Computed values

Al2Ga2AsP3 (Fmm2) (uniaxial strain ∥ [010]: +2%) was studied in DFT-PBE, where its hole mass (harmonic mean over directions) equals 0.248 m_e, its energy relative to the unstrained cell equals 3.151 meV/atom and its uniaxial stress, positive in tension equals 2.322 GPa.

ferroelectric orthorhombic HfO2 (at 10 gigapascals) was studied in DFT-r2SCAN, where its longest distance from O to its first shell of neighbours equals 2.185 Å and its change in volume equals -3.905 %.

Within MACE-MPA-0 (machine-learned potential), Sr2ZrRuO6 (strontium zirconium ruthenium oxide) (I4/m) (+4.5% (001) biaxial strain) is found to have a volume of 14.3 Å³/atom.

the Th-Co compound ThCo2 (P6/mmm) was studied in DFT-r2SCAN, where its density equals 11.02 g/cm³, its mean distance to the nearest neighbour equals 2.524 Å, its lattice constant a equals 3.960 Å, its lattice constant c equals 3.883 Å and its mean distance from the Co site to its 3 nearest neighbours equals 2.286 Å.